First-principles data

gaseous CHFCl (name: chlorofluoromethyl radical) was studied in binary-encounter-Bethe (BEB) theory on Hartree-Fock orbitals with an ωB97M-V threshold, where its peak total electron-impact ionization cross section equals 5.95 Å².

Within binary-encounter-Bethe (BEB) theory on Hartree-Fock orbitals with an ωB97M-V threshold, gaseous GeClBr2 (name: dibromochlorogermyl radical) (remark: not checked against measurements) is found to have a peak total electron-impact ionization cross section of 13.7 Å² and an electron energy at the peak of the ionization cross section of 64 eV.

gaseous RuI(CO)2 (name: dicarbonyliodoruthenium) was studied in binary-encounter-Bethe (BEB) theory on Hartree-Fock orbitals with an ωB97M-V threshold (remark: not checked against measurements; Hartree-Fock's electronic state may differ from DFT's), where its peak total electron-impact ionization cross section equals 14.8 Å² and its electron energy at the peak of the ionization cross section equals 74 eV.

Within binary-encounter-Bethe (BEB) theory on Hartree-Fock orbitals with an ωB97M-V threshold, gaseous TaCl(NH2) (name: amidochlorotantalum) (remark: not checked against measurements; Hartree-Fock's electronic state may differ from DFT's; a ground state's spin is unsure; spin-contaminated) is found to have a peak total electron-impact ionization cross section of 11.1 Å² and an electron energy at the peak of the ionization cross section of 66 eV.

gaseous GeH3(SiH3) (name: (silyl)germane) was studied in binary-encounter-Bethe (BEB) theory on Hartree-Fock orbitals with an ωB97M-V threshold (remark: not checked against measurements), where its peak total electron-impact ionization cross section equals 9.10 Å² and its electron energy at the peak of the ionization cross section equals 58 eV.

Within binary-encounter-Bethe (BEB) theory on Hartree-Fock orbitals with an ωB97M-V threshold, gaseous MgCl(OSiMe3) (name: chloro(trimethylsiloxo)magnesium) (remark: not checked against measurements) is found to have a peak total electron-impact ionization cross section of 19.0 Å² and an electron energy at the peak of the ionization cross section of 71 eV.

Within binary-encounter-Bethe (BEB) theory on Hartree-Fock orbitals with an ωB97M-V threshold, gaseous ZnEt(CF3) (name: ethyl(trifluoromethyl)zinc) (remark: not checked against measurements) is found to have a peak total electron-impact ionization cross section of 12.0 Å² and an electron energy at the peak of the ionization cross section of 98 eV.

gaseous TaMe2 (name: dimethyltantalum) was studied in binary-encounter-Bethe (BEB) theory on Hartree-Fock orbitals with an ωB97M-V threshold (remark: not checked against measurements; Hartree-Fock's electronic state may differ from DFT's), where its peak total electron-impact ionization cross section equals 12.3 Å² and its electron energy at the peak of the ionization cross section equals 64 eV.